First-principles data

Crystal; Space group; Case; Method; Remark; Result
AlAs2B4Sb3; R3m; under uniaxial strain of +1.5% in the [11-20] direction; DFT-PBEsol; doubtful: the cells may differ in a second way, such as a distortion that only some of them made, so their differences needn't come from the stated change; "density of states within about 0.2 eV of the Fermi energy 0.248 states/eV per atom; ΔE vs. the undeformed cell 1.178 meV atom⁻¹; uniaxial stress (+ tensile, − compressive) 2.178 GPa"
Hg2SeTe2Zn; P3m1; at p = 6 GPa; Stillinger-Weber (force field); -; mean atomic volume 26.7 Å³ per atom
GaLaZn; P6_3mc; -; PET-MAD-S 1.6 (machine-learned potential); -; "Hill-averaged shear modulus GH 26.46 GPa; Young's modulus E in the Hill approximation 69.05 GPa; elastic stiffness constant C11 103.0 GPa; elastic stiffness constant C12 47.80 GPa; elastic stiffness constant C13 44.67 GPa; elastic stiffness constant C33 66.12 GPa"
AsBiGa4PSb; Pm; -; DFT-HSE06; doubtful: it includes the strain energy of another functional's geometry; formation energy per atom -0.24 eV per atom